First-principles data

r²SCAN gives CaTi3N4 (R-3m, #166) an enthalpy of formation of -1.78 eV atom⁻¹.

r2SCAN+rVV10 predicts that CsTlTe2 (I-4m2, #119) has an enthalpy of formation of -0.65 eV atom⁻¹.

r²SCAN predicts that YbMg(CO3)2 (R-3) has an enthalpy of formation of -2.28 eV atom⁻¹.

r²SCAN gives CoSi (P6/mmm) an enthalpy of formation of -0.31 eV atom⁻¹. In experiments on CoSi (P213), the formation enthalpy is -100.4 kJ/mol, or -0.5203 eV/atom (298 K).

r²SCAN gives LuZrGe (P4/nmm) an enthalpy of formation of -0.77 eV atom⁻¹.

HSE06+D3 predicts that K3NaH4 (Pm-3m) has an enthalpy of formation of -0.27 eV atom⁻¹.

r2SCAN+rVV10 gives BiBrF2 (P21/m, #11) an enthalpy of formation of -1.96 eV atom⁻¹.

r²SCAN gives Nb2Sn (Cmcm, #63) an enthalpy of formation of -0.17 eV atom⁻¹.

r²SCAN predicts that Na2PtO3 (C2/m) has an enthalpy of formation of -1.33 eV atom⁻¹.

vdW-DF-cx gives As2Te2Se (R-3m, #166) an enthalpy of formation of -0.07 eV atom⁻¹.

rev-vdW-DF2 predicts that Rb2AuCl6 (Cmmm) has an enthalpy of formation of -1.15 eV atom⁻¹.

LDA predicts that KTlBr2 (P4/mmm) has an enthalpy of formation of -1.25 eV atom⁻¹.

r2SCAN+U+rVV10 gives chromium(III) oxychloride (CrOCl) (Pmmn, #59) an enthalpy of formation of -1.94 eV atom⁻¹. In experiments on it, the formation enthalpy is -566.47 kJ/mol (298 K).

r2SCAN+rVV10 gives LaHCl (R-3m) an enthalpy of formation of -1.69 eV atom⁻¹.

GGA-PBE predicts that RbNa2HSe2 (I4mm, #107) has an enthalpy of formation of -0.84 eV atom⁻¹.

HSE06 predicts that K2Pt(CN)4 (P21/c) has an enthalpy of formation of -0.22 eV atom⁻¹.

r²SCAN predicts that magnesium imide (MgNH) (P4/nmm, #129) has an enthalpy of formation of -0.72 eV atom⁻¹.

r²SCAN gives Ca2Mg2Cd (I4/mmm, #139) an enthalpy of formation of -0.19 eV atom⁻¹.

r²SCAN predicts that TaH (P42/mmc) has an enthalpy of formation of -0.11 eV atom⁻¹.

r2SCAN+rVV10 predicts that rocksalt lutetium nitride has an enthalpy of formation of -2.16 eV atom⁻¹. In the lab, it shows a formation enthalpy of -339 kJ/mol (rock salt).

HSE06 predicts that Tl3NbO4 (Imm2) has an enthalpy of formation of -1.59 eV atom⁻¹.

r²SCAN gives Na2CuAs (Cmcm, #63) an enthalpy of formation of -0.46 eV atom⁻¹.

r²SCAN predicts that SrAlHO2 (Pmma) has an enthalpy of formation of -2.50 eV atom⁻¹.

r²SCAN predicts that KCrHfS4 (P2/m) has an enthalpy of formation of -1.55 eV atom⁻¹.